Simulation summary

r²SCAN gives the 102 O atoms in non-crystalline In–Ga–Zn oxide with [In]:[Ga]:[Zn] = 3:2:1 (quenched structure 1, no defects) (remark: not checked against measurements; a learned potential made the glass) a standard deviation of per-atom O 1s binding-energy shifts in the initial-state approximation of 0.37 eV, a minimum initial-state O 1s binding energy shift relative to the mean of -0.78 eV and a largest positive deviation of the initial-state O 1s core-electron binding energy (CEBE) from its mean over the atoms of 1.12 eV.